hybrid DFT (HSE06) run on Rb2TaTe3 in P-1 finished: calculated least direct gap = 1.84 eV, calculated band gap with spin-orbit coupling = 1.76 eV, calculated least direct gap with spin-orbit coupling = 1.80 eV
r2SCAN+U run on Cs2Mg3MoF12 in C2/m finished: calculated least direct gap = 2.04 eV
hybrid DFT (HSE06) run on SrS3 in Aea2 finished: calculated least direct gap = 2.02 eV, calculated band gap with spin-orbit coupling = 2.02 eV
hybrid DFT (HSE06) run on SrAg2TeO6 in P21/c finished: calculated least direct gap = 1.74 eV, calculated band gap with spin-orbit coupling = 1.66 eV
GW (G₀W₀@r2SCAN) run on KMgBO3 in P213 finished: calculated least direct gap = 8.10 eV, quasiparticle weight at valence top = 0.81, quasiparticle weight at conduction bottom = 0.88
hybrid DFT (HSE06) run on Ca2RuIrO6 in C2/m finished: calculated least direct gap = 1.63 eV
hybrid DFT (HSE06) run on magnesium selenite (MgSeO3) in Pnma finished: calculated least direct gap = 5.93 eV, calculated band gap with spin-orbit coupling = 5.60 eV
hybrid DFT (HSE06) run on CuTcO4 in Cmcm finished: calculated least direct gap = 1.11 eV, calculated band gap with spin-orbit coupling = 1.02 eV
hybrid DFT (HSE06) run on NdAuO3 in Pbcm (remark: 4f levels left out) finished: calculated least direct gap = 3.59 eV, calculated band gap with spin-orbit coupling = 3.53 eV, calculated least direct gap with spin-orbit coupling = 3.53 eV
hybrid DFT (HSE06) run on CsIn(SO4)2 in P-3 finished: calculated least direct gap = 6.41 eV, calculated band gap with spin-orbit coupling = 6.26 eV
hybrid DFT (HSE06) run on BaNiScS3 in Cmcm finished: calculated least direct gap = 1.00 eV
hybrid DFT (HSE06) run on SrPu2O8 in C2/m finished: calculated least direct gap = 2.73 eV